Q: What does DFT-PBEsol give for an atomically thin sheet of Zn2SeTe?
A: The mean distance to the nearest neighbour is 2.589 Å, the height between the outermost atoms is 3.556 Å, the lattice constant a is 3.661 Å, the lattice constant b is 7.464 Å and the mean distance from the Zn site to its 5 nearest neighbours is 2.687 Å.

Q: What does DFT-r2SCAN give for In2Al2N3P (Pmm2) ((001) biaxial strain, ε∥ = +2.25%, ε⊥ = 0)?
A: The mean distance to the nearest neighbour is 2.082 Å, the shortest distance from N to its first shell of neighbours is 1.965 Å and the longest distance from N to its first shell of neighbours is 2.225 Å.